Simulation summary

PBEsol run on CuZrGe (P4/nmm, tetragonal), Ag_Cu, 1 in 8 finished: ΔE_sub = 0.63 eV
r2SCAN+SOC run on (110)-oriented Zn₄AuPt₃ surface (P4/mmm, tetragonal), 4.0 Å film (remark: doubtful: it includes the strain energy of another functional's geometry) finished: specific surface energy = 1.57 J m⁻²
PBEsol run on La6RhZn2 (P-62m), neutral Rh interstitial, 27-atom cell, from the pure elements finished: E_form = -1.12 eV
LDA run on (110)-oriented Ni₃Ti₅ surface (P4/mmm, tetragonal), 6.3 Å film (remark: doubtful: it includes the strain energy of another functional's geometry) finished: specific surface energy = 2.22 J m⁻²
PBEsol run on RhRu₃ (P6₃/mmc, hexagonal), Mn_Ru, 1 in 18 finished: ΔE_sub = -0.15 eV
r2SCAN run on cubic strontium ferrate(IV), Hf_Sr, 1 in 7 finished: density of electronic states g(E) within roughly 0.4 eV on either side of the Fermi level = 0.200 states/eV per atom, spin polarization near the Fermi level = 1.83 %, total spin moment ms of the cell = 29.36 μ_B, maximum atom-resolved spin moment = 3.575 μ_B
HSE06 run on ordered Sc₀.₅In₀.₅N (P-4m2, tetragonal) finished: computed max. energy gap near EF = 2.301 eV, computed highest occupied to lowest unoccupied eigenvalue gap = 2.301 eV
PBEsol run on (10-11)-oriented Sn₄AuPd₂ surface (R-3m, rhombohedral), 3.7 Å film finished: density of electronic states g(E) within roughly 0.2 eV on either side of the Fermi level = 0.704 states/eV per atom
PBEsol run on GeSi₂C₂Sn (P1, triclinic), neutral Vac_C (site 1 of 3), 24-atom cell finished: density of electronic states g(E) within roughly 0.4 eV on either side of the Fermi level = 0.086 states/eV per atom
HISS run on (11-20)-oriented CuNiIrBa surface (R3m, rhombohedral), 8.4 Å film finished: computed band-gap energy = 0.00 eV
r2SCAN run on Nb2CuSi2 (Immm), (010) surface, 12.9 Å film finished: density of electronic states g(E) within roughly 0.2 eV on either side of the Fermi level = 0.545 states/eV per atom
PBEsol run on MoNbTi₆C₄ (R3m, rhombohedral) finished: density of electronic states g(E) within roughly 0.4 eV on either side of the Fermi level = 0.724 states/eV per atom
LDA run on SnPS3 (R-3), sheet, 3 layers finished: directionally averaged hole effective mass (harmonic mean) = 0.524 m₀
HLE17 run on AuKRbP (P2₁/m, monoclinic), Zn_Au, 1 in 8 finished: computed max. energy gap near EF = 1.536 eV, computed highest occupied to lowest unoccupied eigenvalue gap = 0.000 eV
HISS run on GaIn₅TeSe₅ (Cm, monoclinic), 2D slab, 2 layers finished: computed band-gap energy = 2.04 eV
HSE06 run on YZrN2 (P4/mmm), (110) surface, 9.4 Å film (remark: doubtful) finished: vacuum work function = 1.60 eV